* RbNa2NiO2 (I4/mmm), (100) surface, 9.3 Å film: r2SCAN meta-GGA highest spin moment of any atom 0.859 μB
* La$_3$TiAlS$_7$ (P6$_3$): OFR2 highest spin moment of any atom 1.249 μB